When Ta2Nb [P-3m1] is calculated with PBEsol, the atomic volume is 18.2 A^3/atom.

When NiPtFe2 [Cmmm] (-1% uniaxial strain along [001]) is calculated with PBE, the atomic volume is 12.7 A^3/atom.

In the lab, unstrained Sr0.5Ca0.5TiO3 (alloy) shows a static permittivity of 236 (ceramic, at 1.2 GHz). When Ti2CaSrO6 [I-42m] (-3.6% biaxial strain in the (001) plane, other dimensions held) is calculated with r²SCAN+D3(BJ)-ATM, the ε(0) is 82.9.

We ran PET-MAD-S 1.6 (machine-learned potential) on Hf3TiO8 [P2/m] (at 1.5 GPa) and found that its atomic volume is 11.9 A^3/atom.

We ran LDA (VWN) on ZrSc2As2Se2 [Pmmm] (+2% biaxial strain in the (001) plane) and found that its density of states within about 0.2 eV of the Fermi energy is 0.387 states/eV per atom.

We ran PET-OMat-S (machine-learned potential) on PtFe5Mn2B4 [Pm] and found that its bulk elastic modulus is 176 GPa.

When a two-dimensional crystal of Sn3S2Se4 is calculated with HSE06, the calculated smallest direct gap is 1.602 eV.

When CdMgTe2 [R3m] (-0.75% biaxial strain in the (0001) plane) is calculated with PBEsol (remark: doubtful), the ε(0) is 9.5.

We ran vdW-DF-cx on AgCr2Te4 [Fd-3m] (+0.5% biaxial strain in the (001) plane) and found that its total magnetic moment per atom is 0.78 μB per atom.

When B2NP [P-6m2] is calculated with rev-vdW-DF2, the elastic tensor component C44 is 9.01 GPa and the Hill-averaged Poisson ratio is 0.293.

Experiment gives SbSBr (Pnma) an optical gap of 2.2 eV (approximate, light absorption). We ran PBEsol+D3 on antimony sulfobromide [Pnma] and found that its calculated energy band gap is 1.53 eV.

When CuBiTe2 [R3m] is calculated with PBEsol, the atomic volume is 32.2 A^3/atom.

When Zn3Ca2O5 [R3m] is calculated with MACE-MPA-0 (machine-learned potential), the atomic volume is 14.6 A^3/atom.

When ZrHfAl4C5 [R3m] is calculated with SevenNet-l3i5 (machine-learned potential) (remark: without LO-TO splitting), the highest-frequency Γ mode without LO–TO splitting is 758 cm⁻¹.

When BaSr2Hf3O9 [P-3m1] is calculated with HSE06, the calculated smallest direct gap is 5.488 eV.

When BaAl2SnO6 [R3] is calculated with PBE, the atomic volume is 11.7 A^3/atom.

We ran PET-OMat-S (machine-learned potential) on Nb2HfCN2 [I4/mmm] and found that its atomic volume is 11.5 A^3/atom.

We ran vdW-DF-cx on HfSnNa2O4 [Cm] and found that its atomic volume is 15.7 A^3/atom.

When TaTi7Si8 [Pmmm] is calculated with PBEsol, the atomic volume is 14.4 A^3/atom.

We ran AM05 on NbZrHf2O8 [Pmm2] (-1.5% uniaxial strain along [100]) (remark: doubtful) and found that its density of states within about 0.4 eV of the Fermi energy is 0.258 states/eV per atom.

When AlRuGd2 [P63cm] is calculated with PBE+U, the atomic volume is 22.8 A^3/atom.

When chalcopyrite magnesium silicon phosphide (+1.6% uniaxial strain along [001], other dimensions held) is calculated with MACE-MPA-0 (machine-learned potential), the E_strain is 1.455 meV per atom and the uniaxial stress (tension positive) is 1.383 GPa.

We ran PET-OMAD-S (machine-learned potential) on SnGe4SSe4 [C2/m] and found that its bulk elastic modulus is 58 GPa.

We ran MS2 on Ga4Fe [Im-3m] (remark: doubtful) and found that its formation energy from the elements is -0.13 eV atom⁻¹.

We ran rigid-ion Morse (force field) on TiZr2GeO8 [Cm] (at 15 GPa) and found that its atomic volume is 12.5 A^3/atom.

When Ga4InYN6 [Cm] (+1.2% biaxial strain in the (010) plane) is calculated with PBE, the calculated smallest direct gap is 1.349 eV.

When Ga4SeS3 [Pm] is calculated with SevenNet-l3i5 (machine-learned potential), the bulk elastic modulus is 27 GPa.

When AlCd2Ca2As [P-6] (-1% biaxial strain in the (0001) plane) is calculated with PET-OMat-S (machine-learned potential), the atomic volume is 24.0 A^3/atom.

We ran PET-OMAD-S+D3(BJ) (machine-learned potential) on PbGeSiN4 [Pm] and found that its atomic volume is 12.6 A^3/atom.

In experiments on BaSnO3 (Pm-3m), the bulk modulus is 145.87 GPa (cubic, ceramic, 298 K, about 95% dense, derived from measured E and G). We ran rigid-ion Morse (force field) on cubic barium tin oxide [Pm-3m] (started as Pmmm) and found that its bulk elastic modulus is 154 GPa.

We ran LDA on GST124 [I-4m2] and found that its atomic volume is 30.5 A^3/atom.

When Al2FeCa3Si3 [P63/mmc] is calculated with PBE, the atomic volume is 21.6 A^3/atom.